Task: estimate the AK13 result for zinc metagermanate ilmenite.
Answer: electron band mass 0.30 m₀

Task: estimate the PBEsol+D3(BJ) result for orthorhombic AgNaO₂ (Pmmm).
Answer: electron band mass 0.58 m₀

Task: estimate the rev-vdW-DF2 result for monoclinic bismuth(III) telluride (C2) (remark: doubtful: the gap is so narrow that the bands may be inverted).
Answer: electron band mass 0.08 m₀
Experiment gives Bi2Te3 (tetradymite, R-3m) an electron mass of 0.58 m_e (density-of-states).

Q: What does DFT-LDA give for trigonal KCsGe₂As₂ (P3m1) (remark: doubtful: the gap is so narrow that the bands may be inverted)?
A: The electron band mass is 0.54 m₀.

Task: estimate the rev-vdW-DF2 result for monoclinic ruthenium(VIII) oxide (C2/c).
Answer: electron band mass 2.44 m₀

Task: estimate the r²SCAN result for rhombohedral SnRaCl₆ (R3̄).
Answer: electron band mass 0.70 m₀

Q: What does r²SCAN give for tetragonal ZnLiKTe₂ (I4̄m2)?
A: The electron band mass is 0.20 m₀.

Q: What does GGA-PBEsol give for AuZrPO5 (C2/c) (on the lattice of AgZrPO5)?
A: The electron band mass is 0.68 m₀.

Q: What does HSE give for KPH (P1) (+3% uniaxial strain along [100], other dimensions held)?
A: The electron band mass is 0.49 m₀.

Q: What does AM05 give for MgPbS2 (Pmc21)?
A: The electron band mass is 0.56 m₀.

Task: estimate the GGA-PBEsol result for monoclinic Zn₈S₆TeSe (Pm).
Answer: electron band mass 0.14 m₀

Task: estimate the LAK result for orthorhombic TiLaNO₂ (Pmma) (remark: doubtful: the result may have an error that comes from the set-up or the analysis).
Answer: electron band mass 0.55 m₀

Q: What does r²SCAN give for SrTaH7 (P21/m) (remark: doubtful: two programs disagree under PBEsol)?
A: The electron band mass is 1.93 m₀.

Q: What does r²SCAN+D3(BJ)-ATM give for monoclinic C₁₀H₁₀Br₄N₂Zn (P2₁/c) (remark: doubtful)?
A: The electron band mass is 4.47 m₀.

Q: What does r²SCAN+rVV10 give for rhombohedral Si₃H₁₂AlN (R3m)?
A: The electron band mass is 1.17 m₀.

Q: What does HSE06+D3 give for orthorhombic stannous oxide (Cmce) (at 2 GPa)?
A: The electron band mass is 0.27 m₀.

Task: estimate the HSE result for Cd2TaN3 (C2/m) (+2.4% uniaxial strain along [100], other dimensions held) (remark: doubtful).
Answer: electron band mass 0.31 m₀

Q: What does PBEsol+D3 give for orthorhombic BiNS₂F₆ (Cmmm) (remark: doubtful)?
A: The electron band mass is 1.31 m₀.

Task: estimate the LMBJ result for orthorhombic Ca₂Sr₂NaB₃N₆ (Fmmm).
Answer: electron band mass 0.47 m₀

Q: What does r²SCAN+rVV10 give for tetragonal CdMnS₂ (P4̄m2) (remark: not the ground state)?
A: The electron band mass is 0.23 m₀.

Q: What does r²SCAN give for Hf3Ti2O10 (R-3m)?
A: The electron band mass is 1.75 m₀.

Task: estimate the r²SCAN result for magnesium metagermanate ilmenite (under uniaxial strain of -1% in the [0001] direction).
Answer: electron band mass 0.36 m₀

Q: What does GGA-PBEsol give for hexagonal cadmium telluride?
A: The electron band mass is 0.06 m₀.
Experimentally, CdTe (F-43m) has an electron mass of 0.096 m_e (298 K, density-of-states).

Task: estimate the r²SCAN+rVV10 result for α-lead monoxide (under uniaxial strain of -1% in the [100] direction).
Answer: electron band mass 0.32 m₀

Q: What does DFT-LDA give for monoclinic CuNCO (Cm)?
A: The electron band mass is 1.70 m₀.

Q: What does rev-vdW-DF2 give for monoclinic Sn₃SSe₅ (Cm) (remark: doubtful)?
A: The electron band mass is 0.28 m₀.

Task: estimate the rSCAN result for rhombohedral lithium azide (R3̄m).
Answer: electron band mass 1.67 m₀

Q: What does GGA-PBEsol give for BaCaNH (P63mc) (+2.4% uniaxial strain along [0001], other dimensions held) (remark: doubtful: two programs disagree under PBEsol)?
A: The electron band mass is 3.91 m₀.

Task: estimate the SCAN result for rhombohedral Be₂KBO₃F₂ (R32).
Answer: electron band mass 0.58 m₀

Q: What does PBEsol+D3(BJ) give for monoclinic GaTe (C2/m)?
A: The electron band mass is 0.11 m₀.

Q: What does AK13 give for orthorhombic AlGa₄P₂As₃ (Imm2) (remark: doubtful)?
A: The electron band mass is 0.16 m₀.

Task: estimate the GGA-PBEsol result for tetragonal lithium barium orthosilicate (I4̄2m) (under biaxial strain of +2% in the (100) plane).
Answer: electron band mass 0.50 m₀